crystal  symmetry  method  result
Cs3RbTe2O8  P-3m1  hybrid DFT (HSE06)  computed minimum vertical gap between the valence and conduction bands 4.94 eV; computed band gap including spin-orbit coupling 4.93 eV; computed minimum direct band gap with spin-orbit coupling 4.93 eV
Cs4Rb2ZnCoO5  Cm  hybrid DFT (HSE06)  computed minimum vertical gap between the valence and conduction bands 2.66 eV
Rh5Ca6O15  R32, #155  hybrid DFT (HSE06)  computed minimum vertical gap between the valence and conduction bands 1.44 eV
SrCeBr6  C2/m  hybrid DFT (HSE06)  computed minimum vertical gap between the valence and conduction bands 2.43 eV; computed band gap including spin-orbit coupling 2.24 eV; computed minimum direct band gap with spin-orbit coupling 2.24 eV